| Formula | Symmetry | Case | Method | Result |
|---|---|---|---|---|
| Co₂PtNi₃(0001) surface | R3̄m, rhombohedral | 18.5-Å-thick slab | r2SCAN meta-GGA | N(E) within ~0.2 eV of EF 0.937 states/eV per atom; spin polarisation of the electronic states near the Fermi level -75.37 %; largest on-site spin moment 2.060 μ_B |
| CaRhSb2 | R3m | - | r2SCAN meta-GGA | N(E) within ~0.2 eV of EF 0.383 states/eV per atom; average band velocity magnitude at EF 5.249 10⁵ m/s |
| Mn₄RhCo₃(100) surface | I4/mmm, tetragonal | 4.0-Å-thick slab | r2SCAN meta-GGA | N(E) within ~0.2 eV of EF 0.564 states/eV per atom; spin polarisation of the electronic states near the Fermi level -33.05 %; largest on-site spin moment 4.181 μ_B |
| La2PdGe2 | C2/m | (010) surface, 6.6 Å film | vdW-DF3-opt1 | N(E) within ~0.2 eV of EF 0.807 states/eV per atom |
| Zr₃CoBi(001) surface | P2₁/m, monoclinic | 13.9-Å-thick slab | r2SCAN meta-GGA | N(E) within ~0.2 eV of EF 0.864 states/eV per atom |
| NiAl₅ | P4/mmm, tetragonal | - | r2SCAN meta-GGA | N(E) within ~0.2 eV of EF 0.359 states/eV per atom |
| η-AuSn₄ | Ccce, orthorhombic | - | r2SCAN meta-GGA | N(E) within ~0.2 eV of EF 0.405 states/eV per atom |
| Ta₃Mo(100) surface | I4/mmm, tetragonal | 11.5-Å-thick slab | r²SCAN+SOC | N(E) within ~0.2 eV of EF 1.100 states/eV per atom |